{"compound": "corundum (aluminium oxide)", "system": "substitutional Rh on the Al site (Rh_Al), charge +2, spin 1, about C1 symmetry, nucleus: O with 1 Rh at 1.84 Å and 3 Al at 1.93 to 2.11 Å, 1.84 Å from the atom with the most spin", "method": "HSE06 hybrid DFT", "principal ¹⁷O hyperfine value (smallest in size) [MHz]": -12.2, "principal ¹⁷O hyperfine value (middle in size) [MHz]": 13.6, "principal ¹⁷O hyperfine value (largest in size) [MHz]": -40.2, "core-polarization part of the isotropic ¹⁷O hyperfine coupling [MHz]": 22.0}